First-principles data

r²SCAN predicts that the (332) surface of AlTi2 [I4/mcm] has an E_vac − E_F of 3.71 eV.

r²SCAN gives the (010) surface of BeTa [Cmcm] an E_vac − E_F of 3.60 eV.

r²SCAN predicts that the (111) surface of AsPdZr [Pmmn] has an E_vac − E_F of 3.71 eV.

r²SCAN gives the (101) surface of IrLa4 [I4_1/amd] an E_vac − E_F of 2.75 eV.

r²SCAN predicts that the (100) surface of Al3Ti2Zn [Cmmm] has an E_vac − E_F of 4.21 eV.

r²SCAN predicts that the (0001) surface of As4GeRh10 [R-3m] has an E_vac − E_F of 4.64 eV.

r²SCAN gives the (112) surface of TiV2B4 [Immm] an E_vac − E_F of 4.57 eV.

r²SCAN gives the (001) surface of TaNi3 [Pmmn] (no spin) an E_vac − E_F of 4.86 eV.

r²SCAN predicts that the (111) surface of Au3CsSi2 [Pmmn] has an E_vac − E_F of 3.51 eV.

r²SCAN gives the (211) surface of antiperovskite NNd3Tl an E_vac − E_F of 2.73 eV.

r²SCAN gives the (10-12) surface of AlCO2Ti4 [P6_3/mmc] an E_vac − E_F of 3.31 eV.

r²SCAN predicts that the (10-12) surface of N4Ti5 [P-3m1] has an E_vac − E_F of 3.05 eV.